Computed values

HSE06 hybrid DFT gives KMnHO (Cmce, No. 64) a theoretical least direct gap of 3.14 eV.